Relaxed structures from a DFT study of P on Ga's site at the Ga core of the 90° Shockley partial in GaAs (F-43m)

They can include metastable forms and reference structures, such as a clean host or a free molecule. Learned potentials proposed many of the starting structures, and made any amorphous part.

The defect in the dipole's cell (As288Ga287P, charge -2), relaxed in r2SCAN:
576
Lattice="19.6274 -19.6999 0.0151 21.968 19.6999 -0.0305 0 0 16.0337" pbc="T T T"
As 20.428 -16.827 0.015
Ga 22.716 -15.995 0.022
As 15.672 -13.534 0.008
As 22.618 -13.537 0.015
Ga 17.991 -12.71 0.012
Ga 24.898 -12.672 0.012
As 10.974 -10.259 0.017
As 17.961 -10.25 0.006
As 24.874 -10.231 0.006
Ga 20.281 -9.434 0.006
As 20.315 -6.98 0.001
As 27.198 -6.979 0.004
Ga 22.631 -6.152 0.004
Ga 29.503 -6.187 0.018
Ga 8.605 -6.098 0.013
As 22.743 -3.701 0.004
As 29.544 -3.745 0.007
As 8.528 -3.635 0.018
Ga 3.814 -2.868 0.017
Ga 25.057 -2.86 -0.001
As 25.317 -0.419 0.023
Ga 1.122 0.415 0.028
As 28.127 2.817 0.006
As 35.437 2.819 -0.008
As 7.611 2.882 0.007
As 21.136 2.86 -0.005
Ga 16.605 3.623 -0.003
Ga 23.474 3.695 0
Ga 37.741 3.706 -0.016
As 16.663 6.09 0.002
As 30.588 6.072 0.013
As 23.581 6.155 0.001
Ga 18.969 6.937 -0.005
Ga 32.92 6.942 -0.011
Ga 25.913 6.975 0.005
As 12.131 9.409 -0.013
As 19.005 9.396 -0.003
As 25.948 9.44 -0.002
Ga 14.43 10.2 0.018
Ga 21.306 10.241 -0.01
Ga 28.277 10.264 0.004
As 14.406 12.635 0.045
As 21.276 12.7 -0.018
As 28.256 12.733 -0.009
Ga 16.687 13.463 -0.02
Ga 23.579 13.534 -0.016
As 23.478 15.992 -0.025
Ga 18.854 16.793 -0.026
As 3.464 -0.416 0.094
Ga 7.967 0.406 0.097
As 14.243 2.874 0.111
Ga 30.539 3.564 0.051
Ga 31.847 -3.015 0.152
P 13.611 0.639 0.472
As 32.359 -0.624 0.579
Ga 11.529 0.748 1.611
As 34.671 -0.604 1.715
Ga 12.17 -6.052 1.944
As 12.212 -3.563 1.863
Ga 14.627 -2.783 1.919
As 28.693 -0.453 1.941
Ga 17.432 0.435 1.941
As 16.979 -16.82 2.007
Ga 19.279 -15.986 2.018
As 19.165 -13.533 2.013
As 26.037 -13.498 2.004
Ga 14.457 -12.75 2.012
Ga 21.47 -12.713 2.016
As 14.457 -10.263 2.006
As 21.436 -10.259 2.008
As 28.3 -10.243 1.998
Ga 30.615 -9.502 2.004
Ga 9.811 -9.392 2.024
Ga 16.791 -9.431 2.01
Ga 23.738 -9.427 2.013
As 30.607 -7.08 2.004
As 16.831 -6.96 2.006
As 23.767 -6.978 2.006
As 9.823 -6.897 2.015
Ga 19.17 -6.156 2.007
Ga 26.073 -6.159 2.005
As 5.034 -3.666 2.028
As 19.293 -3.699 2.011
As 26.161 -3.71 2
Ga 35.101 -3.011 1.974
Ga 21.628 -2.866 2.008
Ga 28.468 -2.91 2.007
As 21.89 -0.416 2.02
As 15.055 -0.304 2.04
Ga 24.218 0.43 2.006
Ga 39.301 0.428 1.973
As 4.231 2.872 2.013
As 17.706 2.868 2.021
As 24.613 2.872 2.01
As 10.879 3.059 1.985
Ga 34.134 3.556 1.989
Ga 20.022 3.69 2.002
Ga 26.996 3.674 2.009
Ga 6.48 3.763 1.986
As 20.118 6.144 2.003
As 27.075 6.145 2.013
As 34.089 6.065 1.986
As 13.255 6.256 2.023
Ga 29.431 6.93 2.024
Ga 8.69 7.031 1.966
Ga 15.571 6.964 2.007
Ga 22.431 6.979 2.002
As 15.582 9.399 2.013
As 22.469 9.438 1.998
As 29.459 9.425 2.007
Ga 17.869 10.228 2
Ga 24.785 10.27 1.999
As 17.835 12.675 1.992
As 24.763 12.732 1.992
Ga 20.118 13.514 1.987
Ga 27.083 13.572 1.997
As 20.016 15.967 1.974
Ga 22.292 16.811 1.978
As 21.983 19.269 1.991
Ga 32.893 -6.296 2.087
Ga 7.354 -2.781 2.064
Ga 4.663 0.425 2.082
As 31.686 2.748 2.098
Ga 13.154 3.846 2.063
As 32.856 -3.871 2.174
As 7.052 -0.326 2.233
Ga 30.971 0.365 2.329
As 11.725 -0.376 3.79
Ga 35.714 0.399 3.825
Ga 11.162 -2.778 3.941
As 38.104 -0.432 3.905
Ga 27.646 0.383 3.944
As 20.434 -16.826 4.022
Ga 22.723 -15.994 4.034
As 15.669 -13.546 4.011
As 22.614 -13.544 4.022
Ga 17.99 -12.72 4.013
Ga 24.902 -12.715 4.025
As 10.975 -10.265 4.022
As 17.966 -10.26 4.007
As 24.863 -10.271 4.015
Ga 27.156 -9.464 4.009
Ga 13.298 -9.389 4.003
Ga 20.286 -9.442 4.011
As 20.326 -6.986 4.004
As 27.157 -7.036 4.009
As 13.315 -6.896 3.983
Ga 29.469 -6.325 4.008
Ga 22.642 -6.154 4.008
Ga 15.665 -6.085 3.994
Ga 8.668 -6.01 4.029
As 29.456 -3.916 3.993
As 36.239 -3.767 3.995
As 22.76 -3.701 4.004
As 15.745 -3.602 3.988
As 8.684 -3.501 4.042
Ga 3.791 -2.877 4.021
Ga 18.14 -2.854 4.003
Ga 25.076 -2.872 4.004
As 3.455 -0.421 4.033
As 18.412 -0.406 4.024
As 25.33 -0.42 3.998
Ga 1.137 0.419 4.004
Ga 20.778 0.416 4.023
As 28.136 2.821 4.033
As 35.41 2.845 3.974
As 14.258 2.886 4.014
As 21.132 2.863 4.012
As 7.539 3.007 4.03
Ga 16.565 3.679 4.022
Ga 23.472 3.701 4.009
Ga 37.741 3.692 3.97
Ga 9.792 3.871 4.021
As 16.675 6.129 4.015
As 23.583 6.164 4.008
As 9.82 6.285 3.984
Ga 32.931 6.936 3.999
Ga 12.123 7.035 4.031
Ga 18.978 6.952 4.01
Ga 25.918 6.99 4.009
As 19.011 9.404 4.002
As 12.124 9.455 4.019
As 25.963 9.46 4.004
Ga 14.441 10.188 4.025
Ga 21.309 10.244 4.003
Ga 28.297 10.296 4.003
As 14.427 12.614 4.048
As 21.275 12.699 3.993
As 28.302 12.782 3.997
Ga 16.689 13.484 3.998
Ga 23.575 13.529 3.994
As 23.465 15.984 3.985
Ga 18.855 16.815 3.964
Ga 14.017 0.425 4.121
Ga 30.563 3.59 4.102
As 30.589 6.086 4.055
Ga 31.675 -3.05 4.178
Ga 8.067 0.624 4.337
As 31.155 -0.646 4.655
Ga 10.275 0.622 5.438
As 28.895 -0.613 5.792
As 34.817 -0.475 5.879
Ga 39.254 0.414 5.929
As 16.952 -16.829 6.012
Ga 19.262 -16.001 6.022
As 19.156 -13.544 6.021
As 26.032 -13.494 6.049
Ga 14.499 -12.707 6.015
Ga 21.463 -12.724 6.027
As 21.431 -10.269 6.018
As 14.479 -10.236 6.003
As 28.299 -10.232 6.024
Ga 30.607 -9.469 6.044
Ga 9.813 -9.398 6.027
Ga 16.809 -9.417 6.003
Ga 23.733 -9.438 6.018
As 16.846 -6.953 5.984
As 23.762 -6.991 6.014
As 30.603 -7.045 6.04
As 9.823 -6.905 6.031
Ga 19.185 -6.151 6.002
Ga 26.068 -6.188 6.017
Ga 12.17 -6.06 6.015
As 4.998 -3.702 6.02
As 19.312 -3.696 5.99
As 26.141 -3.745 6.015
As 12.22 -3.573 6.022
Ga 28.448 -3.015 5.989
Ga 21.653 -2.863 6.007
Ga 35.083 -2.939 5.982
Ga 7.301 -2.812 6.031
Ga 14.631 -2.786 6.048
As 21.957 -0.415 5.997
Ga 24.292 0.431 6.014
As 4.215 2.877 6.035
As 17.685 2.857 6.023
As 24.613 2.879 6.017
As 10.92 2.95 5.954
Ga 13.212 3.74 6.025
Ga 20.006 3.683 6.015
Ga 26.979 3.687 6.013
Ga 34.225 3.673 6.018
As 20.118 6.142 6.016
As 34.149 6.144 6.001
As 13.245 6.181 6.017
As 27.071 6.155 6.016
Ga 8.688 7.038 6.006
Ga 15.553 6.953 6.021
Ga 22.431 6.973 6.013
Ga 29.417 6.967 6.033
As 15.579 9.388 6.024
As 22.467 9.431 6.008
As 29.452 9.447 6.015
Ga 17.87 10.219 6.004
Ga 24.782 10.256 6.008
As 17.842 12.665 5.992
As 24.75 12.715 6
Ga 20.119 13.526 5.993
Ga 27.066 13.543 5.998
As 20.015 15.983 5.974
Ga 22.293 16.825 5.985
As 21.985 19.285 5.973
Ga 32.906 -6.295 6.06
As 32.874 -3.868 6.107
As 6.744 -0.402 6.13
Ga 4.467 0.415 6.077
Ga 17.305 0.413 6.067
As 31.903 2.805 6.107
Ga 6.471 3.765 6.058
As 14.919 -0.338 6.225
Ga 32.557 0.404 6.333
As 10.182 -0.383 7.717
Ga 10.813 -2.776 7.936
As 25.524 -0.418 7.945
Ga 35.918 0.366 7.886
As 20.418 -16.826 8.035
Ga 22.706 -15.994 8.046
As 15.673 -13.536 8.025
As 22.614 -13.536 8.036
Ga 17.992 -12.713 8.024
Ga 24.895 -12.671 8.039
As 10.978 -10.253 8.034
As 17.967 -10.252 8.012
As 24.874 -10.229 8.03
Ga 13.311 -9.418 8.014
Ga 20.288 -9.435 8.019
Ga 27.175 -9.412 8.027
As 20.33 -6.979 8.008
As 27.201 -6.972 8.03
As 13.355 -6.945 7.993
Ga 29.513 -6.193 8.047
Ga 8.593 -6.118 8.038
Ga 15.707 -6.148 8.004
Ga 22.648 -6.147 8.017
As 36.242 -3.796 7.968
As 8.501 -3.66 8.045
As 15.838 -3.695 7.988
As 22.781 -3.69 8.01
As 29.563 -3.743 8.038
Ga 3.809 -2.867 8.038
Ga 18.2 -2.875 8.006
Ga 25.109 -2.858 8.024
As 18.554 -0.432 7.985
As 38.231 -0.439 7.965
Ga 1.108 0.415 8.049
Ga 20.879 0.412 8.005
Ga 27.926 0.401 7.967
As 35.437 2.814 8.005
As 7.617 2.881 8.029
As 21.144 2.865 8.018
As 28.189 2.852 7.992
As 14.349 3.004 8.04
Ga 16.635 3.746 8.03
Ga 23.48 3.698 8.025
Ga 37.742 3.701 8
Ga 9.856 3.785 7.974
As 30.599 6.107 8.027
As 9.828 6.218 7.992
As 16.706 6.18 8.027
As 23.583 6.156 8.021
Ga 12.126 6.994 8.023
Ga 19 6.989 8.019
Ga 25.916 6.968 8.026
Ga 32.936 6.954 8.008
As 12.127 9.421 8.022
As 19.021 9.435 8.016
As 25.946 9.432 8.017
Ga 14.435 10.186 8.027
Ga 21.318 10.263 8.011
Ga 28.272 10.256 8.024
As 14.417 12.612 8.042
As 21.28 12.717 8.002
As 28.245 12.723 8.011
Ga 16.69 13.464 7.989
Ga 23.582 13.543 8.004
As 23.474 15.998 7.994
Ga 18.858 16.798 7.98
As 3.45 -0.416 8.116
Ga 7.889 0.397 8.12
Ga 30.592 3.618 8.065
Ga 31.881 -3.03 8.164
Ga 13.86 0.623 8.291
As 32.443 -0.64 8.566
Ga 11.641 0.613 9.385
As 34.705 -0.626 9.756
As 12.248 -3.563 9.879
As 16.971 -16.822 10.028
Ga 19.271 -15.986 10.039
As 19.161 -13.531 10.032
As 26.039 -13.504 10.027
Ga 14.464 -12.744 10.031
Ga 21.466 -12.709 10.036
As 14.465 -10.261 10.026
As 21.437 -10.253 10.027
As 28.299 -10.243 10.024
Ga 30.61 -9.496 10.044
Ga 9.816 -9.39 10.044
Ga 16.803 -9.442 10.021
Ga 23.739 -9.416 10.033
As 30.601 -7.07 10.048
As 16.852 -6.981 10.015
As 23.777 -6.965 10.026
As 9.83 -6.896 10.034
Ga 19.188 -6.162 10.015
Ga 26.083 -6.137 10.032
Ga 12.18 -6.046 9.963
As 5.025 -3.671 10.048
As 19.332 -3.708 10.009
As 26.201 -3.686 10.034
Ga 35.124 -3.036 9.988
Ga 21.672 -2.861 10.016
Ga 14.701 -2.817 9.972
As 15.23 -0.412 10.004
As 22.048 -0.418 9.979
As 28.851 -0.438 10.04
Ga 17.518 0.397 10.01
Ga 24.406 0.413 9.986
Ga 39.278 0.423 9.992
As 4.229 2.873 10.033
As 10.963 2.939 9.95
As 17.716 2.858 10.025
As 24.652 2.869 10.016
Ga 34.146 3.572 10.008
Ga 20.021 3.691 10.024
Ga 27.031 3.654 10.04
Ga 6.483 3.753 10.007
Ga 13.21 3.818 10.026
As 20.127 6.148 10.021
As 27.092 6.131 10.023
As 34.101 6.076 10.004
As 13.267 6.235 10.04
Ga 29.44 6.937 10.049
Ga 8.693 7.029 9.988
Ga 15.573 6.98 10.034
Ga 22.437 6.981 10.024
As 15.579 9.412 10.039
As 22.471 9.441 10.017
As 29.463 9.429 10.026
Ga 17.868 10.238 10.02
Ga 24.787 10.268 10.019
As 17.831 12.684 10.011
As 24.76 12.73 10.011
Ga 20.114 13.522 10.006
Ga 27.079 13.567 10.019
As 20.008 15.974 9.991
Ga 22.285 16.815 9.997
As 21.969 19.272 10.013
Ga 32.907 -6.345 10.082
As 32.904 -3.942 10.146
Ga 28.524 -2.888 10.062
Ga 7.345 -2.793 10.094
Ga 4.645 0.424 10.108
As 31.718 2.795 10.102
As 7.025 -0.341 10.263
Ga 31.182 0.392 10.336
As 11.811 -0.356 11.701
Ga 11.207 -2.736 11.945
As 38.097 -0.435 11.937
Ga 35.703 0.391 11.875
As 20.432 -16.824 12.041
As 15.668 -13.548 12.031
As 22.614 -13.539 12.041
Ga 17.988 -12.719 12.035
Ga 24.903 -12.706 12.039
As 10.979 -10.262 12.041
As 17.967 -10.259 12.029
As 24.867 -10.259 12.034
Ga 13.299 -9.383 12.021
Ga 20.286 -9.436 12.031
Ga 27.159 -9.439 12.028
As 20.331 -6.98 12.025
As 27.169 -7.007 12.035
As 13.325 -6.893 12.001
Ga 29.469 -6.239 12.043
Ga 15.688 -6.123 12.008
Ga 22.647 -6.141 12.029
Ga 8.676 -5.997 12.046
As 36.237 -3.774 12.027
As 15.805 -3.671 12.003
As 22.782 -3.689 12.025
Ga 3.787 -2.878 12.042
Ga 18.183 -2.868 12
Ga 25.105 -2.851 12.043
As 18.63 -0.441 11.986
As 25.435 -0.411 12.035
Ga 14.164 0.324 12.043
Ga 1.132 0.42 12.028
Ga 20.934 0.41 11.989
As 14.293 2.823 11.985
As 35.401 2.842 12
As 21.16 2.866 12.02
As 7.57 2.984 12.032
Ga 16.575 3.669 12.026
Ga 23.496 3.696 12.024
Ga 37.732 3.688 11.995
Ga 9.841 3.814 11.963
As 16.68 6.124 12.03
As 9.836 6.241 11.982
As 23.597 6.16 12.021
Ga 32.934 6.94 12.019
Ga 18.978 6.953 12.023
Ga 25.93 6.983 12.023
As 12.13 9.423 12.046
As 19.009 9.406 12.019
As 25.97 9.456 12.017
Ga 21.306 10.246 12.02
Ga 28.302 10.299 12.023
As 21.271 12.702 12.011
As 28.31 12.785 12.015
Ga 16.682 13.478 12.022
Ga 23.571 13.53 12.012
As 23.459 15.985 12.003
Ga 18.85 16.813 11.988
Ga 22.722 -15.991 12.052
As 29.519 -3.826 12.064
As 8.708 -3.489 12.054
Ga 31.803 -3.024 12.12
As 3.454 -0.421 12.064
Ga 27.805 0.344 12.136
As 28.162 2.815 12.066
Ga 30.57 3.587 12.125
As 30.598 6.086 12.075
Ga 12.139 6.99 12.055
Ga 14.437 10.186 12.055
As 14.419 12.611 12.077
Ga 8.102 0.596 12.343
As 31.461 -0.684 12.433
Ga 10.35 0.6 13.392
Ga 17.406 0.338 13.932
As 16.951 -16.829 14.033
Ga 19.26 -15.999 14.043
As 19.155 -13.541 14.042
Ga 14.493 -12.709 14.034
Ga 21.462 -12.717 14.045
As 21.431 -10.261 14.038
As 14.477 -10.236 14.022
As 28.304 -10.24 14.028
Ga 30.608 -9.464 14.05
Ga 9.818 -9.387 14.044
Ga 16.807 -9.42 14.03
Ga 23.733 -9.424 14.034
As 16.846 -6.96 14.018
As 23.767 -6.975 14.036
As 9.838 -6.89 14.045
Ga 19.182 -6.15 14.024
Ga 26.072 -6.149 14.039
Ga 12.183 -6.017 14.024
As 5.008 -3.698 14.035
As 19.311 -3.696 14.017
As 26.181 -3.708 14.05
As 12.271 -3.527 14.028
Ga 21.649 -2.863 14.022
Ga 35.087 -2.938 14.019
Ga 7.315 -2.81 14.037
Ga 28.466 -2.823 14.034
Ga 14.714 -2.713 13.999
As 34.853 -0.478 13.954
As 21.971 -0.417 14.023
Ga 24.293 0.421 14.024
Ga 39.255 0.412 13.954
As 17.697 2.807 14.012
As 4.23 2.878 14.044
As 10.907 2.936 13.954
As 24.625 2.873 14.034
Ga 13.217 3.619 14.004
Ga 20.001 3.672 14.021
Ga 26.993 3.691 14.044
Ga 34.203 3.662 14.04
As 13.262 6.093 14.044
As 20.118 6.131 14.025
As 34.143 6.136 14.021
As 27.075 6.159 14.035
Ga 15.546 6.931 14.036
Ga 8.696 7.026 13.993
Ga 22.433 6.967 14.025
As 22.467 9.426 14.021
As 29.459 9.448 14.033
Ga 17.862 10.207 14.025
Ga 24.783 10.254 14.021
As 17.835 12.655 14.016
As 24.753 12.714 14.013
Ga 20.111 13.521 14.013
Ga 27.07 13.547 14.012
As 20.009 15.979 13.998
Ga 22.289 16.822 14.006
As 21.985 19.282 13.997
As 26.038 -13.498 14.056
As 30.602 -7.038 14.051
Ga 32.901 -6.275 14.09
As 32.874 -3.853 14.134
As 28.998 -0.462 14.091
As 15.093 -0.313 14.141
Ga 4.498 0.416 14.097
As 31.886 2.777 14.129
Ga 6.491 3.761 14.052
Ga 29.422 6.963 14.054
As 15.571 9.374 14.053
As 6.786 -0.398 14.158
Ga 32.557 0.371 14.281
As 10.306 -0.311 15.759
Ga 10.842 -2.73 15.934
Ga 27.66 0.359 15.914
Ga 35.95 0.384 15.919
Ga 13.304 -9.413 16.029
Ga 27.175 -9.419 16.03
As 13.349 -6.935 16.005
Ga 15.695 -6.12 16.024
As 36.236 -3.799 16.005
As 15.818 -3.661 15.997
Ga 18.183 -2.865 16.028
As 18.518 -0.425 15.982
As 38.246 -0.442 15.999
Ga 20.839 0.409 16.018
Ga 9.834 3.807 15.963
As 9.826 6.232 15.995
Ga 12.133 6.979 16.016
